## diamond-cubic Ge [Fd-3m], Ba on Ge's site
DD-RSH-CAM results
remark: an unsure finite-size correction; not converged with the cell's size; a charge may not be stable; unreliable, as a larger cell changes the relaxation energy greatly; this method missed its lab check on levels
average phonon energy for electron capture in charge state 0: 15 meV

## tetragonal ordered Ge₀.₂₅Si₀.₇₅ [P4̄m2], Y replacing Si, an ordered alloy, on the 2g site with 2 Si + 2 Ge neighbours at a mean 2.38 Å
DD-RSH-CAM results
remark: a charge may not be stable; unreliable, as a larger cell changes the relaxation energy greatly; this method missed its lab check on levels
average phonon energy for electron capture in charge state 0: 12 meV

## zinc-blende GeSi [F-43m], Ni on Si's site
r2SCAN with HSE06 band edges results
remark: unreliable, as a larger cell changes the relaxation energy greatly; this method missed its lab check on levels
average vibrational quantum for hole capture by a center of charge -1: 28 meV

## aluminum antimonide (AlSb), N replacing Sb
r2SCAN+rVV10 with HSE06 band edges results
remark: unreliable, as a larger cell changes the relaxation energy greatly
average vibrational quantum for hole capture by a center of charge -1: 32 meV